{"compound": "rhombohedral TiHCl", "space_group": "R-3m", "method": "r2SCAN", "bulk elastic modulus [GPa]": 24}
{"compound": "tetragonal Rb3Br2Cl", "space_group": "I4/mmm", "method": "r²SCAN+rVV10", "bulk elastic modulus [GPa]": 16}
{"compound": "orthorhombic calcium iridium germanide (CaIrGe2)", "space_group": "Immm", "method": "r2SCAN", "bulk elastic modulus [GPa]": 105}
{"compound": "tetragonal intermetallic Pt8Al", "space_group": "I4/mmm", "method": "r2SCAN", "bulk elastic modulus [GPa]": 262}
{"compound": "Ag5Al4", "space_group": "P-1", "method": "r2SCAN", "bulk elastic modulus [GPa]": 106}
{"compound": "Cs2TaNiSe4", "space_group": "C2/c", "method": "r²SCAN+rVV10", "bulk elastic modulus [GPa]": 20}
{"compound": "orthorhombic intermetallic Mg2ZrIn3", "space_group": "Cmmm", "method": "r2SCAN", "bulk elastic modulus [GPa]": 69}
{"compound": "tetragonal Cu2BeSiTe4", "space_group": "I-42m", "method": "r2SCAN", "bulk elastic modulus [GPa]": 59}
{"compound": "η-Hf3N2", "space_group": "R-3m", "method": "PBEsol", "bulk elastic modulus [GPa]": 222}
{"compound": "Tb5Ag2Bi", "space_group": "I4/mcm", "method": "r2SCAN", "bulk elastic modulus [GPa]": 60}
{"compound": "Nb3VSe6", "space_group": "P6322", "method": "r2SCAN", "bulk elastic modulus [GPa]": 81}
{"compound": "orthorhombic hafnium rhodium germanide (HfRhGe)", "space_group": "Pnma", "method": "r2SCAN", "bulk elastic modulus [GPa]": 188}